TaV2SiC4 (P3m1) by DFT (LDA) → density of states within about 0.2 eV of the Fermi level 0.638 states/eV per atom